Q: What does r2SCAN give for SrCaNiZn (11-20) [R3m, no. 160] (4.2 Å thick film)?
A: The average distance from each atom to its closest neighbor is 2.566 Å, the film thickness t from the outermost nuclear positions is 2.913 Å and the closest atom–atom distance is 2.329 Å.

Task: estimate the r2SCAN result for the (11-20) surface of Sc2PAs [R-3m] (9.4 Å film).
Answer: average distance from each atom to its closest neighbor 2.638 Å, film thickness t from the outermost nuclear positions 7.992 Å and closest atom–atom distance 2.549 Å

Q: What does HSE06 give for the (010) surface plane of Co2P2O7 (cobalt(II) pyrophosphate) [P21/c, no. 14] (9.7 Å thick film) (remark: not the ground state)?
A: The average distance from each atom to its closest neighbor is 1.607 Å, the film thickness t from the outermost nuclear positions is 8.944 Å and the closest atom–atom distance is 1.507 Å.

Task: estimate the r2SCAN result for SrAu2In (10-10) [P63/mmc, no. 194] (4.1 Å thick film).
Answer: average distance from each atom to its closest neighbor 2.921 Å, film thickness t from the outermost nuclear positions 2.679 Å and closest atom–atom distance 2.900 Å

Q: What does r2SCAN give for Hf2NiCu3Ga2 (11-20) [P3m1, no. 156] (10.3 Å thick film)?
A: The average distance from each atom to its closest neighbor is 2.507 Å, the film thickness t from the outermost nuclear positions is 8.476 Å and the closest atom–atom distance is 2.371 Å.

Task: estimate the r2SCAN result for ZrAlMoN3 (110) [I4mm, no. 107] (6.5 Å thick film).
Answer: average distance from each atom to its closest neighbor 2.027 Å, film thickness t from the outermost nuclear positions 4.573 Å and closest atom–atom distance 1.964 Å

Q: What does r2SCAN give for the (110) surface of CaMgLa2 [P4mm] (7.8 Å film)?
A: The average distance from each atom to its closest neighbor is 3.386 Å, the film thickness t from the outermost nuclear positions is 5.441 Å and the closest atom–atom distance is 3.310 Å.

Q: What does PBEsol give for a (11-20) film of MgIr2Zn6 (about 7 Å thick ({10-10} on the underlying hexagonal axes), with Ag for the outermost Zn)?
A: The average distance from each atom to its closest neighbor is 2.591 Å, the vertical height h between the lowest and highest atoms is 6.613 Å and the substituent–host nearest-neighbor distance in the film is 2.605 Å.

Q: What does HSE06 give for Cd5S2Te3 (100) [Imm2, no. 44] (6.6 Å thick film)?
A: The average distance from each atom to its closest neighbor is 2.617 Å, the film thickness t from the outermost nuclear positions is 5.125 Å and the closest atom–atom distance is 2.478 Å.

Task: estimate the r2SCAN result for the (100) surface plane of Ag2GeO3 (silver metagermanate) [Cmc21, no. 36] (4.8 Å thick film).
Answer: average distance from each atom to its closest neighbor 1.872 Å, film thickness t from the outermost nuclear positions 2.969 Å and closest atom–atom distance 1.754 Å

Task: estimate the PBEsol result for LaIrSb (10-10) [P-62m, no. 189] (6.5 Å thick film).
Answer: average distance from each atom to its closest neighbor 2.786 Å, film thickness t from the outermost nuclear positions 5.178 Å and closest atom–atom distance 2.623 Å

Q: What does HSE06 give for Na3Ca2TaO6 (001) [Fddd, no. 70] (4.9 Å thick film)?
A: The average distance from each atom to its closest neighbor is 2.125 Å, the film thickness t from the outermost nuclear positions is 3.181 Å and the closest atom–atom distance is 1.984 Å.

Task: estimate the HSE06 result for Ag2InBS4 (100) [I-4, no. 82] (13.9 Å thick film).
Answer: average distance from each atom to its closest neighbor 2.134 Å, film thickness t from the outermost nuclear positions 13.96 Å and closest atom–atom distance 1.879 Å

Q: What does PBEsol give for a slab model of the (100) surface of CaMgPt2Al (thickness ~10 Å, Ga replacing the outermost Al atoms)?
A: The average distance from each atom to its closest neighbor is 2.619 Å, the vertical height h between the lowest and highest atoms is 8.487 Å and the substituent–host nearest-neighbor distance in the film is 2.465 Å.

Task: estimate the HSE06 result for SrCu2SiS4 (100) [I-42m, no. 121] (9.2 Å thick film).
Answer: average distance from each atom to its closest neighbor 2.282 Å, film thickness t from the outermost nuclear positions 9.173 Å and closest atom–atom distance 2.131 Å

Task: estimate the r2SCAN result for Sc2BiS (11-20) [R-3m, no. 166] (5.7 Å thick film).
Answer: average distance from each atom to its closest neighbor 2.659 Å, film thickness t from the outermost nuclear positions 4.719 Å and closest atom–atom distance 2.505 Å